## ilmenite-type CuVO3 [R-3]
DD-RSH-CAM with spin-orbit coupling results
theoretical minimum direct energy gap less the fundamental gap with the dielectric-dependent range-separated hybrid DD-RSH-CAM: 0.02 eV